Simulation summary

- tetragonal Ru<sub>3</sub>Mo<sub>2</sub>Ti [P4/mmm], cell parameters taken from TiTa<sub>2</sub>Ru<sub>3</sub>: WC density of states within about 0.2 eV of the Fermi energy 1.198 states/eV per atom
- cubic CuMoHf<sub>2</sub> [Fm-3m], cell parameters taken from Hf<sub>2</sub>MoPd: DFT (PBEsol) density of states within about 0.2 eV of the Fermi energy 0.713 states/eV per atom, average Fermi velocity 4.051 10⁵ m/s
- hexagonal Ag<sub>3</sub>Cu [P-6m2]: HSE06 hybrid DFT density of states within about 0.2 eV of the Fermi energy 0.242 states/eV per atom, modulus of rigidity (Hill average) 29.78 GPa, Young's modulus E in the Hill approximation 80.79 GPa, single-crystal elastic constant C11 143.0 GPa, single-crystal elastic constant C12 86.00 GPa, single-crystal elastic constant C13 60.07 GPa
- Cu5Ga [Cmmm]: DFT (PBEsol) density of states within about 0.2 eV of the Fermi energy 0.319 states/eV per atom, modulus of rigidity (Hill average) 48.70 GPa, Young's modulus E in the Hill approximation 132.4 GPa, Poisson's ratio (Hill) 0.359, isotropic aggregate V<sub>P</sub> 4.935 km s⁻¹, transverse elastic wave velocity in the polycrystal 2.314 km s⁻¹